DFT results

HSE06 on r2SCAN geometries run on In-Zn-O in the amorphous phase (In:Zn at. ratio 1:1), Zn atom (bonded to 4 O at 1.89 to 2.00 Å), defect-free, quenched sample 7 (remark: such values missed their lab check; a learned potential made the glass) finished: ⁶⁷Zn quadrupolar coupling constant C_Q = -23.1 MHz
HSE06 ΔSCF on r2SCAN geometries run on In-Ga-O in the amorphous phase (In:Ga at. ratio 1:5), Ga atom (neighbours O at 1.87, 1.90, 1.96 and 1.98 Å; H at 1.61 Å; nearest metal Ga at 2.75 Å; 1.61 Å from the defect) at an O vacancy with two H 3.9 and 4.1 Å away (charge 0; as two H on metals; the missing O was bonded to 3 Ga; the metals nearest to the vacant site are Ga at 2.1 Å, Ga at 2.1 Å, Ga at 2.8 Å, Ga at 2.9 Å and Ga at 2.9 Å) (remark: not checked against measurements; a learned potential made the glass; includes a lasting rearrangement of the glass) finished: XPS chemical shift ΔEb of the Ga 2p level relative to its mean in the defect-free film = -0.70 eV